When the calcium vanadium oxide Ca2VO4 in No. 122 (treated as non-magnetic) is calculated with r²SCAN, the volume is 15 Å³ per atom.

We ran HSEsol on the yttrium chromium aluminum oxide YCr2AlO6 in No. 146 (ordered R3 structure with 50% unlike-atom pairs) (remark: not the ground state; doubtful: it includes the strain energy of another functional's geometry) and found that its energy relative to the R3 order with 100% unlike pairs is -12.03 meV/atom.

We ran GGA-PBEsol on the thallium zinc sulfide Tl2ZnS2 in No. 72 and found that its formation energy is -0.4 eV per atom.

When the strontium nickel oxide Sr3Ni2O5 in No. 65 is calculated with r²SCAN, the formation energy is -2.2 eV per atom.